Calculated properties

SOGGA run on rhombohedral Al2B5N4As3 in No. 160 (remark: doubtful: it includes the strain energy of another functional's geometry) finished: enthalpy of formation = -0.3 eV atom⁻¹
DFT-LDA run on orthorhombic Cr2NbVO8 in No. 47 finished: enthalpy of formation = -2.6 eV atom⁻¹
PET-OMat-S (machine-learned potential) run on Mg3YTe4 in Cmmm finished: enthalpy of formation = -0.9 eV atom⁻¹
rSCAN run on rhombohedral CsRhSe2 in No. 166 (remark: doubtful: it includes the strain energy of another functional's geometry) finished: enthalpy of formation = -0.8 eV atom⁻¹